First-principles data

Formula; Case; Method; Remark; Result
a-InGaZnO4 at a low density of 5.24 g/cm³; O atom (bonded to 1 In and 2 Ga at 1.82 to 2.14 Å), pristine, quenched model 1; r2SCAN with semicore states; "such values missed their lab check; a learned potential made the glass"; ¹⁷O NMR quadrupolar coupling parameter C_Q 5.13 MHz
In-Ga-Zn oxide (amorphous, 2:1:2 metal atomic ratio); O atom (bonded to 2 In and 2 Zn at 1.96 to 2.25 Å), pristine, quenched model 1; r²SCAN; "such values missed their lab check; a learned potential made the glass"; "¹⁷O NMR quadrupolar coupling parameter C_Q -2.80 MHz; quadrupole asymmetry parameter η 0.47"
In-Ga-Zn oxide (amorphous, 2:2:1 metal atomic ratio); O atom (bonded to 2 In and 1 Ga at 1.81 to 2.09 Å), pristine, quenched model 2; LAK on r2SCAN geometries; "such values missed their lab check; a learned potential made the glass"; ¹⁷O NMR quadrupolar coupling parameter C_Q 4.83 MHz
In-Ga-Zn oxide (amorphous, 4:1:1 metal atomic ratio); O atom (bonded to 1 In and 2 Zn at 1.92 to 2.04 Å), pristine, quenched model 3; LAK on r2SCAN geometries; "such values missed their lab check; a learned potential made the glass; the sign means little, as η is near 1"; ¹⁷O NMR quadrupolar coupling parameter C_Q -3.82 MHz
Ga2O3 in the amorphous phase; "O atom (bonded to 3 Ga; 3.10 Å from the defect) at interstitial H (charge +1; as a hydroxyl; nearest metals Ga at 2.4 Å, Ga at 2.5 Å, Ga at 2.6 Å, Ga at 2.7 Å and Ga at 3.2 Å)"; HSE06 on r2SCAN geometries; "such values missed their lab check; a learned potential made the glass"; ¹⁷O NMR quadrupolar coupling parameter C_Q 5.54 MHz
amorphous indium gallium oxide with an atomic In:Ga ratio of 1:5; O atom (bonded to 3 Ga at 1.84 to 2.10 Å), pristine, quenched model 2; r²SCAN; "such values missed their lab check; a learned potential made the glass"; "¹⁷O NMR quadrupolar coupling parameter C_Q 4.11 MHz; quadrupole asymmetry parameter η 0.47"
In-Ga-Zn oxide (amorphous, 1:3:6 metal atomic ratio); O atom (bonded to 2 Ga and 1 Zn at 1.79 to 1.96 Å), pristine, quenched model 1; LAK on r2SCAN geometries; "such values missed their lab check; a learned potential made the glass"; ¹⁷O NMR quadrupolar coupling parameter C_Q 4.59 MHz
In-Ga-Zn oxide (amorphous, 5:1:3 metal atomic ratio); O atom (bonded to 2 In and 1 Ga at 1.82 to 2.18 Å), pristine, quenched model 3; r2SCAN with semicore states; "such values missed their lab check; a learned potential made the glass"; ¹⁷O NMR quadrupolar coupling parameter C_Q 5.48 MHz
amorphous indium gallium oxide with an atomic In:Ga ratio of 1:1; O atom (bonded to 1 In and 2 Ga at 1.87 to 2.06 Å), pristine, quenched model 3; LAK on r2SCAN geometries; "such values missed their lab check; a learned potential made the glass"; ¹⁷O NMR quadrupolar coupling parameter C_Q 3.66 MHz
amorphous indium zinc oxide with an atomic In:Zn ratio of 1:2; "O atom (neighbours Zn at 2.04 Å (which has 4 O), Zn at 2.08 Å (4 O), In at 2.19 Å (4 O), In at 2.20 Å (6 O); 2.49 Å from the defect) at an O vacancy (charge +2; the missing O was bonded to 4 In; nearest metals In at 2.4 Å, In at 2.4 Å, In at 2.5 Å, In at 2.7 Å and Zn at 3.0 Å)"; r²SCAN; "such values missed their lab check; a learned potential made the glass; the structure isn't a minimum in HSE06"; "¹⁷O NMR quadrupolar coupling parameter C_Q 5.27 MHz; quadrupole asymmetry parameter η 0.44"
amorphous Ga-Zn oxide (Ga:Zn = 1:1); O atom (bonded to 2 Ga and 1 Zn at 1.81 to 1.94 Å), defect-free, quenched sample 2; r2SCAN with semicore states; "such values missed their lab check; a learned potential made the glass"; ¹⁷O NMR quadrupolar coupling parameter C_Q 5.73 MHz
In-Ga-Zn oxide (amorphous, 4:2:3 metal atomic ratio); "O atom (bonded to 3 In; 2.86 Å from the defect) at an O vacancy (charge +2; the missing O was bonded to 3 In; nearest metals In at 2.3 Å, In at 2.4 Å, In at 2.7 Å, Ga at 3.0 Å and Zn at 3.1 Å)"; r²SCAN; "such values missed their lab check; a learned potential made the glass; includes a lasting rearrangement of the glass"; "¹⁷O NMR quadrupolar coupling parameter C_Q 5.34 MHz; quadrupole asymmetry parameter η 0.38"
In-Ga-Zn oxide (amorphous, 2:3:1 metal atomic ratio); O atom (bonded to 2 Ga and 1 Zn at 1.84 to 1.92 Å), pristine, quenched model 2; r²SCAN; "such values missed their lab check; a learned potential made the glass"; "¹⁷O NMR quadrupolar coupling parameter C_Q 5.08 MHz; quadrupole asymmetry parameter η 0.84"
amorphous In-Ga-Zn oxide (In:Ga:Zn = 1:1:2); O atom (bonded to 2 In and 2 Zn at 1.99 to 2.31 Å), defect-free, quenched sample 5; r2SCAN with semicore states; "such values missed their lab check; a learned potential made the glass"; ¹⁷O NMR quadrupolar coupling parameter C_Q 1.34 MHz
In-Ga-Zn oxide (amorphous, 1:1:4 metal atomic ratio); "O atom (bonded to 1 Ga and 3 Zn; 3.56 Å from the defect) at an O vacancy holding one H (charge +1; as H on metal; the missing O was bonded to 4 Zn; nearest metals Zn at 1.9 Å, Zn at 2.1 Å, Zn at 2.4 Å, Zn at 2.8 Å and Zn at 2.9 Å)"; HSE06 on r2SCAN geometries; "such values missed their lab check; a learned potential made the glass"; ¹⁷O NMR quadrupolar coupling parameter C_Q 1.95 MHz
amorphous indium zinc oxide with an atomic In:Zn ratio of 5:1; "O atom (neighbours In at 2.12 Å (which has 5 O), In at 2.23 Å (6 O), In at 2.40 Å (6 O), In at 2.43 Å (6 O); 1.73 Å from the defect) at an O vacancy holding one H (charge +1; as H on metal; the missing O was bonded to 4 In; nearest metals In at 2.2 Å, In at 2.3 Å, In at 2.5 Å, In at 2.7 Å and Zn at 2.9 Å)"; HSE06 on r2SCAN geometries; "such values missed their lab check; a learned potential made the glass; the sign means little, as η is near 1"; "¹⁷O NMR quadrupolar coupling parameter C_Q 1.48 MHz; quadrupole asymmetry parameter η 0.96"
In-Ga-Zn oxide (amorphous, 10:1:1 metal atomic ratio); O atom (bonded to 4 In at 2.08 to 2.27 Å), pristine, quenched model 1; r2SCAN with semicore states; "such values missed their lab check; a learned potential made the glass"; ¹⁷O NMR quadrupolar coupling parameter C_Q 2.02 MHz
amorphous In-Ga-Zn oxide (In:Ga:Zn = 3:1:2); "O atom (bonded to 3 In and 1 Zn; 3.61 Å from the defect) at an O vacancy (charge 0; the missing O was bonded to 1 In and 3 Zn; nearest metals In at 1.7 Å, Zn at 2.0 Å, Zn at 2.3 Å, Zn at 2.5 Å and Zn at 3.4 Å)"; HSE06 on r2SCAN geometries; "such values missed their lab check; a learned potential made the glass; it may ionize in a larger cell"; ¹⁷O NMR quadrupolar coupling parameter C_Q 1.22 MHz
amorphous In-Ga-Zn oxide (In:Ga:Zn = 1:4:1); O atom (bonded to 1 In, 2 Ga and 1 Zn at 1.90 to 2.32 Å), defect-free, quenched sample 1; r2SCAN with semicore states; "such values missed their lab check; a learned potential made the glass"; ¹⁷O NMR quadrupolar coupling parameter C_Q 4.06 MHz
amorphous indium gallium oxide with an atomic In:Ga ratio of 3:1; O atom (bonded to 1 In and 2 Ga at 1.83 to 2.22 Å), pristine, quenched model 1; r²SCAN; "such values missed their lab check; a learned potential made the glass"; "¹⁷O NMR quadrupolar coupling parameter C_Q 6.25 MHz; quadrupole asymmetry parameter η 0.30"
amorphous indium zinc oxide with an atomic In:Zn ratio of 1:5; "O atom (bonded to 1 In and 3 Zn; 3.55 Å from the defect) at an O vacancy (charge 0; the missing O was bonded to 3 In and 2 Zn; nearest metals In at 1.5 Å, Zn at 2.2 Å, Zn at 2.3 Å, In at 2.6 Å and In at 2.6 Å)"; HSE06 on r2SCAN geometries; "such values missed their lab check; a learned potential made the glass"; ¹⁷O NMR quadrupolar coupling parameter C_Q 2.03 MHz
amorphous gallium zinc oxide with an atomic Ga:Zn ratio of 1:2; "O atom (of a hydroxyl; neighbours Ga at 1.88 Å (which has 4 O), Zn at 1.99 Å (4 O); H at 0.989 Å; 0.99 Å from the defect) at interstitial H (charge +1; as a hydroxyl; nearest metals Ga at 2.4 Å, Zn at 2.4 Å, Zn at 2.4 Å, Zn at 2.7 Å and Zn at 2.9 Å)"; r²SCAN; "such values missed their lab check; a learned potential made the glass; includes a lasting rearrangement of the glass; the sign means little, as η is near 1"; "¹⁷O NMR quadrupolar coupling parameter C_Q 5.56 MHz; quadrupole asymmetry parameter η 0.79"